Computed values

rhombohedral GeSb2Te4 (10-11) [R-3m], 7.3 Å thick film; PBEsol; work function 4.6 eV
parascandolaite (KMgF3), substitutional Sb on the Mg site, substituted fraction x = 1/8; PBEsol; substitution energy E_sub 8.8 eV
Nb2W2S3Se5 [P3m1], neutral Nb vacancy (next to 6 Se), 36-atom cell, from the pure elements; rev-vdW-DF2 (remark: doubtful: it includes the strain energy of another functional's geometry); E_f 4.0 eV
Ge4S2SeTe, neutral Ge monovacancy (next to 2 S and 1 Te) in a sheet, 32-atom host supercell, chemical potentials taken from the elemental phases; PBEsol (remark: doubtful); E_f 0.6 eV